{"formula": "AlH(CH3)2 on Al-terminated Al3Ti(110) with 15.0 F atoms per nm² preadsorbed", "case": "cell cross-section 1.4 nm^2", "xc": "rev-vdW-DF2", "remark": "the surface itself rearranges; an adsorbed state may be short-lived; the layer has a lower arrangement that the search missed; may include a further rebuilding of the surface", "shortest H–Al bond length between adsorbate and surface [Å]": 1.80, "longest Al-C bond length in the adsorbate [Å]": 1.96, "intramolecular Al–H bond length of the adsorbed species [Å]": 1.75}